Computed values

gaseous WF5(OiPr)⁻, doublet, anion of: pentafluoro(isopropoxo)tungsten; ωB97X-D3(BJ); maximum F-W-O angle 174 deg